crystal, symmetry, system, method, remark, result
aminated monoclinic HfO2(001) with 3.8 × 10¹⁴ cm⁻² bridging NH2 and 3.8 × 10¹⁴ cm⁻² bridging OH, -, "surface Hf atom (bonded to 6 O, and to F of the adsorbate; 1.6 Å below the adsorbate-free surface's top heavy atom) beside reacted WF6 (split into F5H2NW (with NH2 from the slab, on Hf and O) and F (on Hf)), coverage 0.95 per nm²", r2SCAN on r2SCAN+rVV10 geometries, "the surface is metastable, as it has a lower form; other products may be lower", "net Bader charge of the hafnium atom in the ground state 2.69 e; Bader atomic charge q(Hf) in the core-hole final state, hole charge counted 2.85 e"
additional hafnium atom in the amorphous Ru46W28N26 matrix, -, "relaxed from the largest voids, mean over sites", r²SCAN, a learned potential made the glass, "Bader charge of Hf at the saddle point of the lowest-barrier hop 1.99 e; Bader atomic volume of Hf at the saddle point of the lowest-barrier jump 11.9 Å³; μ(Hf) at the saddle point, lowest-barrier hop 0 Bohr magnetons; distance from Hf to its nearest atom at the easiest hop's saddle 2.10 Å"
TiN(111) slab capped by a complete layer of NH in place of the next N plane, -, "Hf atom (bonded to 4 F, and to 3 N of the surface) of intact adsorbed HfF4, coverage 1.08 per nm²", r2SCAN on r2SCAN+rVV10 geometries, an idealized termination, "net Bader charge of the hafnium atom in the ground state 2.68 e; Bader atomic charge q(Hf) in the core-hole final state, hole charge counted 2.79 e; ΔN_Bader of the adsorbate (core-hole state minus ground state, overestimates charge transfer) 0.62"
an extra Hf atom in amorphous Ta50N32O18, -, "relaxed from the largest voids, mean over sites", r²SCAN, a learned potential made the glass, "Bader charge of Hf at the saddle point of the lowest-barrier hop 2.31 e; Bader atomic volume of Hf at the saddle point of the lowest-barrier jump 12.0 Å³; μ(Hf) at the saddle point, lowest-barrier hop 0 Bohr magnetons; distance from Hf to its nearest atom at the easiest hop's saddle 2.02 Å"
α-Al2O3, R-3c, "Hf on Al's site next to Zr on Al's site, charge -2, atom: Hf with 6 O at 2.08 to 2.24 Å and 1 Zr at 2.52 Å, part of the defect", r²SCAN, -, net Bader charge on Hf in the ground state 1.48 e
Si2Zr, #63, "hafnium diffusion by exchange with a vacancy, on Zr's site, paired with a vacancy of Zr, axes c < a < b", r²SCAN, -, net Bader charge of the Hf atom in the transition state 1.49 e; magnetic moment of Hf at the transition state 0 Bohr magnetons; relaxation volume at the saddle point 7.3 Å³; shortest Hf–Si separation in the transition-state geometry 2.70 Å
clean Si-Co-Si trilayer-terminated CoSi2(111), -, "Hf atom (bonded to 3 N and C, and to 3 Co and Si of the surface) of intact adsorbed HfCp(NMe2)3, coverage 0.91 per nm²", r2SCAN on r2SCAN+rVV10 geometries, "partly dissociated, with a bond stretched by over 18%", "net Bader charge of the hafnium atom in the ground state 2.09 e; Bader atomic charge q(Hf) in the core-hole final state, hole charge counted 1.75 e; ΔN_Bader of the adsorbate (core-hole state minus ground state, overestimates charge transfer) 1.12"
additional hafnium atom in the amorphous Ta50C25N25 matrix, -, "relaxed from the largest voids, mean over sites", r²SCAN, a learned potential made the glass, "Bader charge of Hf at the saddle point of the lowest-barrier hop 1.67 e; Bader atomic volume of Hf at the saddle point of the lowest-barrier jump 13.1 Å³; μ(Hf) at the saddle point, lowest-barrier hop 0 Bohr magnetons; distance from Hf to its nearest atom at the easiest hop's saddle 2.11 Å"
m-phase HfO2(001) film between TiN(111) contacts, -, Hf atom (bonded to 4 O at 2.02 to 2.22 Å and 1 Ti at 3.09 Å; 1.8 Å from the defect's centre; 2.5 Å into the monoclinic HfO2(001) from the electrode's outer plane) at an O vacancy (0.9 Å outside the electrode's outer plane) in a stack, r²SCAN, one small model of the interface, ground-state net Bader charge on the hafnium atom 1.59 e; occupancy gain of the atom carrying the core hole (states within about ±1 eV of E_F) 0.26
Al3Ru2, #139, "hafnium diffusion by exchange with a vacancy, on Al's site, paired with a vacancy of Al", r²SCAN, -, Bader charge of Hf in the lowest-energy configuration 1.60 e; magnetic moment of Hf in the lowest-energy state 0 Bohr magnetons; relaxation volume Ω_rel of the lowest-energy state 1.7 Å³; minimum Hf-Ru distance in the ground state 2.65 Å; minimum Hf-Al distance in the ground state 2.92 Å
HfZrO4, Pc, "F on O's site next to Y on Hf's site, polar orthorhombic phase, Hf and Zr in alternate (001) planes, charge 0, on the O site with 2 Hf at 2.04 to 2.13 Å and 1 Zr at 2.17 Å, atom: Hf with 6 O at 2.03 to 2.22 Å and 1 F at 2.22 Å, 2.2 Å from the defect", r²SCAN, -, net Bader charge on Hf in the ground state 2.66 e; change in Hf Bader charge relative to the perfect crystal 0.00 e